First-principles data

AlOTi3 (#221) by r2SCAN -> shortest Ti–O distance 2.05 Å, shortest Ti–Al distance 2.90 Å
SbSn4Te3 (#139) by r2SCAN+rVV10 -> tin 5s occupation number per atom 1.8, mean energy of the filled tin 5s states measured from the Fermi level -6.44 eV, tin 5p occupation number per atom 2.1, antimony 5s occupation number per atom 1.7, mean energy of the filled antimony 5s states measured from the Fermi level -9.18 eV, antimony 5p occupation number per atom 3.4
I4OTaTl (#5) by r2SCAN+rVV10 -> effective hole mass parallel to b 0.51 mₑ, hole effective mass at 7° from the c* axis 0.73 mₑ, hole effective mass at 7° from the a axis 1.4 mₑ
LaPd2Sb2 (#129) by r2SCAN -> mean Bader charge on lanthanum atoms 1.62 e, mean Bader charge on palladium atoms -0.71 e, mean Bader charge on antimony atoms -0.10 e